First-principles data

Q: What does DFT (LDA) give for Cd1 Hg4 S5 [I-4m2, no. 119]?
A: The formation energy per atom is -0.43 eV/atom.